Calculated properties

LaF$_{3}$ (0001), ligand transfer F* + AlCl(CH3)2 → CH3* + AlFCl(CH3), which hands CH3 to a top La atom (originally bonded to 9 F; already with 1 CH3 in place of as many F), simulation cell with a 1.33 nm² cross-section parallel to the surface / r²SCAN+rVV10 / C-La separation at the saddle point (bond formed in the reaction): 2.74 Å / Al-F separation at the saddle point (bond formed in the reaction): 1.77 Å / Al-C separation at the saddle point (bond broken in the reaction): 2.61 Å / lower bound on ν‡, the imaginary frequency at the saddle point: 266 cm^-1
In-Ga-O in the amorphous phase (In:Ga at. ratio 2:1), O atom (bonded to 1 In and 2 Ga; to 2 In and 1 Ga without the defect; 3.50 Å from the defect) at interstitial H (charge -1; as a hydroxyl; nearest metals In at 2.6 Å, In at 2.6 Å, Ga at 2.8 Å, Ga at 2.9 Å and In at 2.9 Å) / HSE06 on r²SCAN geometries (remark: such values missed their lab check; a learned potential made the glass; it may ionize in a larger cell; metals trap two of the electrons, and in HSE06 such forms are almost never as stable as charge +1; includes a lasting rearrangement of the glass) / ¹⁷O C_Q: 4.94 MHz
unfunctionalized GaN(10-10), ordered monolayer of the thiol C6H5F9S (R-SH → RS* + H*, R = 1H,1H,2H,2H-perfluorohexyl, H* on a surface anion), 1-molecule cell, 3.04 molecules/nm² / rev-vdW-DF2 / no. of gauche bonds in tails: 0 per cell / average number of bonds between adsorbate and surface, N$_{b}$: 1 per molecule / S_ads–Ga_surf bond distance: 2.25 Å
SiH3 adsorbed on Ni/Si-terminated NiSi(111) precovered with 1.3 iPr-amd per nm², 1.54 nm² cell, iPr-amd: N,N'-diisopropylacetamidinate / optB88-vdW//rev-vdW-DF2 (remark: the same calculation in rev-vdW-DF2 missed its lab check on clean surfaces) / formation energy w.r.t. SiH$_{4}$(g) + H$_{2}$(g): -0.80 eV
baddeleyite-type hafnium oxide, complex formed by a calcium-on-hafnium substitution and a niobium-on-hafnium substitution, charge -2, spin 1/2, about C1 symmetry, nucleus: Hf with 7 O at 2.06 to 2.26 Å, 3.44 Å from the atom with the most spin / r²SCAN on HSE06 geometries / spin density integrated over the atom's Voronoi cell: 0.006 electrons
cleavage of the Si–Ge bond by aqueous NH$_{2}$O⁻ in the SiH$_{3}$-GeH$_{3}$ cluster model of SiGe, plus 3 explicit H2O, etchant conc. 1 M, proceeding associatively / ωB97M-V/C-PCM//B3LYP-D4 (remark: this method missed its lab check; no saddle was found, so a constrained structure stands in for it) / ΔG$_{TS2}$ relative to the free reactants (Si-Ge breaking, T = 25 °C): 2.7 kJ/mol
polar Pca2₁ ZrO$_{2}$ with cation-site fractions of 3.12% Sr and 6.25% Ta, unstressed, one Zr$_{29}$Ta$_{2}$SrO$_{64}$ SQS, uniform polarization inversion, SA-type oxygen displacement across the cation planes, Pbcm structure on the path / r²SCAN+rVV10 (remark: not checked against measurements) / polarization switching barrier: 125.8 meV per formula unit / relative energy of the reversed state (initial state = 0, dopants not redistributed): 0.1 meV per formula unit / half the switched polarization along c: 66.4 μC/cm²
In-Zn-O in the amorphous phase (In:Zn at. ratio 2:1), O atom (bonded to 2 In and 1 Zn; to 3 In and 1 Zn without the defect; 3.01 Å from the defect) at an O vacancy (charge 0; the missing O was bonded to 3 In; nearest metals In at 1.3 Å, In at 1.7 Å, In at 3.4 Å, Zn at 3.5 Å and In at 3.5 Å) / r2SCAN meta-GGA (remark: not checked against measurements; a learned potential made the glass; the structure isn't a minimum in HSE06; it may ionize in a larger cell; includes a lasting rearrangement of the glass; with the core hole its sign may differ) / initial-state contribution to the O 1s binding energy shift from the average over O atoms in the defect-free film: -0.11 eV / initial-state chemical shift of the O 1s XPS binding energy from the same atom's defect-free value: -0.30 eV
hafnon (hafnium silicate), complex formed by a fluorine-on-oxygen substitution and a silicon-on-hafnium antisite, in the q = +1 charge state / r2SCAN meta-GGA / QTAIM charge of a single Si atom 4.2 Å away from the defect centre: 3.19 e
gas-phase abstraction Co(Me-amd)2 + H → Co(CH3NC(CH3)NCH2)(Me-amd) + H2, Me-amd: N,N'-dimethylacetamidinate / transition-state theory with Eckart tunneling on ωB97M-V//ωB97X-D3(BJ) (remark: not checked against measurements; spin-contaminated; part of the path wasn't followed, so the barrier may be higher; overstated, as the saddle lies below the reactants) / decadic logarithm of the fraction of reactive collisions in the infinite-pressure limit at 100 °C: -2.5 / decadic logarithm of the fraction of reactive collisions in the infinite-pressure limit at 200 °C: -2.6 / decadic logarithm of the fraction of reactive collisions in the infinite-pressure limit at 300 °C: -2.7 / decadic logarithm of the fraction of reactive collisions in the infinite-pressure limit at 400 °C: -2.8
solid Zr(C8H14NO2)2(NEt2)2 (C8H14NO2 has SMILES COCCN=C(C)C=C(C)[O-]), molecular crystal, space group P21/c, Z = 4 in the primitive cell / rev-vdW-DF2 (remark: this method missed its lab check on differences between like compounds; this functional's sublimation energies depend on the pseudopotentials) / energy of sublimation in the static-lattice approximation: 158.6 kJ/mol / heat of sublimation at 298 K (approximated as static energy − 2RT): 153.7 kJ/mol / E$_{coh}$ (relative to isolated molecules at the in-crystal geometry): 169.0 kJ/mol / monomer relaxation energy E(optimized) − E(crystal geometry): -10.4 kJ/mol
polar orthorhombic Hf$_{0.25}$Zr$_{0.75}$O$_{2}$ (space group 29) with a cation-site Si fraction of 6.25%, zero external stress, single Zr$_{23}$Hf$_{7}$Si$_{2}$O$_{64}$ SQS cell, concerted ferroelectric switching via tetragonal geometry / r²SCAN+rVV10 (remark: a more distorted form of the stress-free polar phase is lower) / average anion displacement relative to the cations: 0.433 Å / anion effective charge Z$_{eff}$ averaged over its displacement: -1.94 e